Simulation summary

monoclinic SnGa2Sc8 (C2/m, no. 12) | r²SCAN | number of electrons in occupied 3d states per Sc atom: 1.9 | centre of gravity of the occupied Sc 3d states with respect to the Fermi energy: -1.17 eV | number of electrons in occupied 4s states per Ga atom: 1.3 | centre of gravity of the occupied Ga 4s states with respect to the Fermi energy: -6.54 eV | number of electrons in occupied 4p states per Ga atom: 2.9 | centre of gravity of the occupied Ga 4p states with respect to the Fermi energy: -2.00 eV
tetragonal ScAg5F8 (I-4, no. 82) | r²SCAN | electron band mass: 0.50 mₑ
alpha-As2Te3 (C2/m, no. 12) | r2SCAN+rVV10 | energy spacing of the two uppermost valence bands: 0.19 eV
TiSnS2 (P63/mmc) | r²SCAN | reflectance at 450 nm: 43 % | reflectance at 550 nm: 50 % | reflectance at 633 nm: 46 % | reflectance at 650 nm: 45 %
orthorhombic PtErGe2 (Immm, no. 71) | r²SCAN | number of electrons in occupied 4p states per Ge atom: 2.8 | centre of gravity of the occupied Ge 4p states with respect to the Fermi energy: -3.88 eV
Ca3ScRh8 (R3m) | r²SCAN | bulk modulus B_0: 149 GPa
triclinic Ni2FeV3P6O24 (P1, no. 1) | r2SCAN+U | formation energy from the elements: -2.32 eV atom⁻¹
tetragonal Ca2NaAsO (P4/mmm, no. 123) | r2SCAN shifted to the HSE06 gap | computed E_onset − E_g: 0.05 eV | direct absorption onset at α = 10 μm⁻¹: 2.91 eV | α_dir(589 nm): 4.6 per μm | ideal solar conversion efficiency of a 0.5 micron thick PV cell without phonon-assisted absorption: 27.3 %
rhombohedral ZnCuPd2Sc4 (R-3m, no. 166) | r²SCAN | wavelength of the dip in R(λ): 470 nm | reflectance at the dip: 25 %
monoclinic Rh2Ni2Ti3 (C2/m, no. 12) | r²SCAN | nearest-neighbour bond length d(Ti–Ni): 2.45 Å | nearest-neighbour bond length d(Ti–Rh): 2.53 Å
rhombohedral VFeF6 (R-3, no. 148) | r2SCAN+U | number of electrons in occupied 3d states per Fe atom: 5.5 | occupied Fe 3d band center relative to the valence band maximum: -7.27 eV | number of electrons in occupied 3d states per V atom: 2.9 | occupied V 3d band center relative to the valence band maximum: -2.36 eV | number of electrons in occupied 2p states per F atom: 5.6 | occupied F 2p band center relative to the valence band maximum: -4.72 eV
triclinic C14H10BrN3O3S (P-1, no. 2) | r2SCAN+rVV10 | mean Bader atomic volume of carbon: 10.0 Å^3 | mean Bader atomic volume of hydrogen: 5.6 Å^3 | mean Bader atomic volume of oxygen: 17.0 Å^3 | mean Bader atomic volume of nitrogen: 11.1 Å^3 | mean Bader atomic volume of sulfur: 28.7 Å^3 | mean Bader atomic volume of bromine: 36.6 Å^3
Hf2ZrNiIr2Al3 (Amm2) | r²SCAN | color coordinate L*: 78 | CIELAB a*: -3 | CIELAB yellow-blue coordinate b*: -1 | CIELAB chroma C*: 4
Ca6Sb3As (P21/c) | r2SCAN+rVV10 | average Bader charge of Ca: 1.41 e | average Bader charge of Sb: -2.11 e | average Bader charge of As: -2.14 e
monoclinic WBaF7 (P21/c, no. 14) | r2SCAN+U | atomic volume: 15.4 Å³ per atom
KTcP (P4/nmm) | r2SCAN+rVV10 | σ_abs/V for a small spherical nanoparticle in water at λ = 400–700 nm: 22 μm²/μm³ | σ_abs/V for a small spherical nanoparticle in water at λ = 700–1350 nm: 13 μm²/μm³